| Crystal | Symmetry | Functional | Remark | Result |
|---|---|---|---|---|
| Al4BNAs4 | R3m, #160 | PET-OMat-S (machine-learned potential) | - | single-crystal elastic constant C44 37.58 GPa; Voigt-Reuss-Hill Poisson ratio ν_VRH 0.291; calculated Vickers hardness (empirical relation) 6.093 GPa; speed of sound (longitudinal, polycrystalline) 5.978 km/s; aggregate shear-wave velocity VS 3.247 km/s; Debye temperature derived from elastic moduli 405.9 K |
| ordered Ga0.8In0.2As | I-4m2, #119 | DFT (PBEsol) | - | single-crystal elastic constant C44 48.65 GPa; Voigt-Reuss-Hill Poisson ratio ν_VRH 0.255; calculated Vickers hardness (empirical relation) 5.813 GPa; speed of sound (longitudinal, polycrystalline) 4.665 km/s; aggregate shear-wave velocity VS 2.675 km/s; Debye temperature derived from elastic moduli 307.9 K |
| ordered AlP0.5As0.25Sb0.25 | P3m1, #156 | PET-OMat-S (machine-learned potential) | - | single-crystal elastic constant C44 31.88 GPa; Voigt-Reuss-Hill Poisson ratio ν_VRH 0.271; calculated Vickers hardness (empirical relation) 5.361 GPa; speed of sound (longitudinal, polycrystalline) 5.923 km/s; aggregate shear-wave velocity VS 3.321 km/s; Debye temperature derived from elastic moduli 383.4 K |
| ZrNbAl4 | P6/mmm, #191 | SevenNet-0 (machine-learned potential) | doubtful: the cell is unstable against strain in DFT | single-crystal elastic constant C44 35.79 GPa; Voigt-Reuss-Hill Poisson ratio ν_VRH 0.364; speed of sound (longitudinal, polycrystalline) 5.861 km/s; aggregate shear-wave velocity VS 2.708 km/s; Debye temperature derived from elastic moduli 350.6 K |
| TiRhAl6 | P4/mmm | PET-OMAD-S (machine-learned potential) | - | single-crystal elastic constant C44 73.55 GPa; Voigt-Reuss-Hill Poisson ratio ν_VRH 0.283; speed of sound (longitudinal, polycrystalline) 6.593 km/s; aggregate shear-wave velocity VS 3.626 km/s; Debye temperature derived from elastic moduli 488.9 K |
| Hf2Mo | P4/mmm | MACE-MPA-0 (machine-learned potential) | - | single-crystal elastic constant C44 33.58 GPa; Voigt-Reuss-Hill Poisson ratio ν_VRH 0.367; speed of sound (longitudinal, polycrystalline) 3.719 km/s; aggregate shear-wave velocity VS 1.702 km/s; Debye temperature derived from elastic moduli 210.9 K |
| SrCa2Zn3 | P4/mmm | PET-OMAD-S (machine-learned potential) | - | single-crystal elastic constant C44 28.00 GPa; Voigt-Reuss-Hill Poisson ratio ν_VRH 0.224; speed of sound (longitudinal, polycrystalline) 4.017 km/s; aggregate shear-wave velocity VS 2.397 km/s; Debye temperature derived from elastic moduli 270.4 K |
| ordered Mg0.25Hg0.75S | P3m1, #156 | DFT-LDA | - | single-crystal elastic constant C44 13.89 GPa; Voigt-Reuss-Hill Poisson ratio ν_VRH 0.385; speed of sound (longitudinal, polycrystalline) 3.635 km/s; aggregate shear-wave velocity VS 1.572 km/s; Debye temperature derived from elastic moduli 183.6 K |